DFT results

DFT-r2SCAN gives the (001) surface of Cd2Si2Sb3P in C2 (remark: may be polar) a surface energy σ of 0.64 J m-2. DFT-r2SCAN gives Sc3Co2Al9 in Immm a bulk modulus of 101 GPa.